Simulation summary

compound  space group  functional  result
double perovskite Ca2ZnWO6  -  r2SCAN  density 6.07 g/cm³; energy above competing phases 16 meV/atom; cohesive energy 5.77 eV/atom
dirubidium trimolybdate  C2/c  r2SCAN, of the electrons alone, at long wavelengths  refractive index 1.747; birefringence 0.084